First-principles data

Q: What does GGA-PBEsol give for polar Pca2₁ Hf0.5Zr0.5O2 with cation-site fractions of 6.25% Ca and 12.5% Ta (fully relaxed (zero stress), one Hf13Zr13Ta4Ca2O64 SQS realization, single ferroelectric domain, Voigt axes 1 ∥ long lattice vector and 3 ∥ P counted from fluorite) (remark: not checked against measurements)?
A: The piezoelectric constant d33 is -2.7 pm/V, the piezoelectric constant d31 is -3.2 pm/V, the piezoelectric constant d32 is -2.2 pm/V, the piezoelectric constant d15 is -2.2 pm/V, the piezoelectric constant d24 is 10.0 pm/V and the piezoelectric constant d33,f of a clamped film (along c) is -4.44 pm/V.

Task: estimate the GGA-PBEsol result for Pca2₁ ZrO2 with 12.5% Eu on cation sites, compensated by vacancies on 3.12% of O sites (fully relaxed (zero stress), one Zr28Eu4O62 SQS realization, single ferroelectric domain, Voigt axes 1 ∥ long lattice vector and 3 ∥ P counted from fluorite) (remark: not checked against measurements; a more distorted form of the stress-free polar phase is lower; functionals disagree widely).
Answer: piezoelectric constant d33 -2.5 pm/V and piezoelectric constant d33,f of a clamped film (along c) -2.84 pm/V

Q: What does r2SCAN+rVV10 give for polar orthorhombic (Pca21) HfO2 with Mg on 3.12% of the cation sites and Ta on 6.25% of the cation sites (stress-free, one quasi-random Hf29Ta2MgO64 cell, single domain, axis 1 the long one and 3 along the polarization as counted from fluorite) (remark: not checked against measurements)?
A: The piezoelectric constant d33 is -2.1 pm/V, the piezoelectric constant d31 is -3.1 pm/V, the piezoelectric constant d32 is -1.8 pm/V, the piezoelectric constant d15 is -2.7 pm/V, the piezoelectric constant d24 is 6.6 pm/V and the piezoelectric constant d33,f of a clamped film (along c) is -3.51 pm/V.

Q: What does r2SCAN+rVV10 give for wurtzite ZnO with Na on 8.33% of the cation sites and compensating vacancies on 4.17% of the O sites (stress-free, one quasi-random Zn44Na4O46 cell, single domain) (remark: this method missed its lab check)?
A: The piezoelectric constant d33 is 14.1 pm/V, the piezoelectric constant d31 is -6.9 pm/V, the piezoelectric constant d15 is -16.0 pm/V and the piezoelectric constant d33,f of a clamped film (along c) is 6.92 pm/V.